Calculated properties

| Crystal | Space group | Case | Method | Result |
|---|---|---|---|---|
| hexagonal ZrNbC₂ | P6₃/mmc | (101̄2)-oriented surface | r²SCAN | work function 4.73 eV |
| Fe2Si | P-3m1 | (0001) surface | RPBE | adsorption energy of C by RPBE 2.37 eV; adsorption energy of O by RPBE -0.20 eV; adsorption energy of C less that of O by RPBE 2.57 eV |
| tetragonal Ra₉Hg₂Se₉ | I4/mmm | - | r²SCAN+rVV10 | computed least direct gap 1.65 eV |
| rhombohedral In₂Ta₄O₁₁ | R3̄c | - | r²SCAN | computed band gap 1.09 eV |